Compound, Case, Functional, Remark, Stable charge across the gap of Ge [e]
interstitial H in the GeO2/Ge(110) interface region, "1.3 Å from interface 2 in a-GeO2, bonded to 1 O for q = +1 and to 1 O for q = -1", r2SCAN meta-GGA, one site in one model; shallow levels aren't counted, 1